{"compound": "amorphous Si3N4 with 4.3 NH2 and 4.3 NH per nm²", "system": "reaction Ru(dmbd)(CO)3 → RuC9H10O3(NH2)* (in which the surface's Si-N bond parts, with what it took from the surface in brackets; Ru(dmbd)(CO)3 = tricarbonyl(2,3-dimethylbutadiene)ruthenium) at a full inhibitor layer of acetylacetone (enol) (bound by Hacac + NH2* → C5H7O2* + NH3; 3.4 per nm²), less one molecule per cell,, 1.16 nm² cell", "method": "r2SCAN+rVV10", "remark": "one patch of a glass that a learned potential made; the slab has a lower form", "transition-state O–Si distance (reacting atoms) [Å]": 1.74, "transition-state C–N distance (reacting atoms) [Å]": 1.32, "transition-state Si–N distance (reacting atoms) [Å]": 2.41}